rVV10 run on As2O2PbTe2 in R-3m, No. 166 finished: formation energy per atom = -0.44 eV per atom
DFT-PBEsol run on C2Hf2NTi in P-3m1, No. 164 finished: formation energy per atom = -1.35 eV per atom
PBE+D3(BJ) run on ordered Zn0.5Hg0.5Cl2 in P-4m2, No. 115 finished: formation energy per atom = -0.91 eV per atom
DFT-PBE run on TaMoC2 (tantalum molybdenum carbide) in P4/mmm, No. 123 finished: formation energy per atom = -0.27 eV per atom
DFT-PBE run on Al2As3Ga2Sb in Cm, No. 8 finished: formation energy per atom = -0.34 eV per atom
DFT-PBEsol run on CoCd intermetallic in P-6m2, No. 187 finished: formation energy per atom = 0.41 eV per atom
rSCAN run on ordered HfSe1.5Te0.5 in P-3m1, No. 164 (remark: doubtful: it includes the strain energy of another functional's geometry) finished: formation energy per atom = -1.39 eV per atom
DFT-PBE run on Ba2Ni5Ga4 intermetallic in Cmce, No. 64 finished: formation energy per atom = -0.33 eV per atom